Calculated properties

crystal, symmetry, system, functional, remark, result
6H-silicon carbide, -, "initial structure: P63mc, variant 2", PET-MAD-S 1.6 (machine-learned potential), -, ΔE relative to P63mc (form 1) -1.83 meV/atom
cobalt vanadium oxide (CoVO₄), "Cmmm, No. 65", -1% equibiaxial strain in (100), GGA-PBE, -, d_max from O to its first coordination shell 1.897 Å; strain along the (100) plane normal 0.417 %
ordered Al₀.₅Ga₀.₅As, "Cm, No. 8", -, HSE, doubtful: it includes the strain energy of another functional's geometry, total energy minus that of the Cm configuration in which 44% of pairs are unlike 0.184 meV/atom
RhCoNi2, C2/m, -, GGA-PBEsol, -, density of states N(E) averaged over approximately EF ± 0.2 eV 1.238 states/eV per atom; average band velocity magnitude at EF 2.899 10⁵ m/s; spin polarisation near the Fermi level -46.53 %; max. atomic spin moment ms 1.679 Bohr magnetons
barium strontium hafnium oxide (Ba₂SrHf₃O₉), "P4/mmm, No. 123", -, PW91, -, lowest zone-center optical phonon frequency (negative if imaginary) 46.70 1/cm
MgO (magnesium oxide), -, -3% [111] uniaxial strain, rSCAN, -, orientationally averaged effective hole mass (harmonic average) 0.878 mₑ
WReSSe₃, "P3m1, No. 156", -, PBE+D3(BJ), -, total magnetic moment per atom 0.05 μ_B/atom
AuPdSn2, P-31m, -, rSCAN, -, calculated band-gap energy 0.00 eV
Ru-Ni compound RuNi, "R-3m, No. 166", -, GGA-PBEsol, -, average volume per atom 12.0 A^3/atom
Sn₆S₅Se, "P-3m1, No. 164", -, r²SCAN, doubtful: it includes the strain energy of another functional's geometry, formation energy from the elements -0.40 eV atom⁻¹
Zr₄CAs₄, "I4/mmm, No. 139", +1.5% equibiaxial strain in (001), PET-MAD-S 1.6 (machine-learned potential), -, average volume per atom 26.6 A^3/atom
Sc₂MgCdAl₂O₈, "Pm, No. 6", -, HSE03, -, calculated band-gap energy 4.33 eV